Simulation summary

At the r2SCAN level, the fcc Ir(111) / FeB-type TiSi(010) junction (listed from the bottom up, matched at 15:3 surface cells, strained by up to 1.3%, each crystal's close-packed rows turned from the last one's by 8°) (remark: an idealized interface) shows a Bader charge transfer per unit area, bottom Ir (positive when this Ir donates electrons) of -9.1 e/nm² and an areal net Bader charge of the upper TiSi of 9.1 e/nm².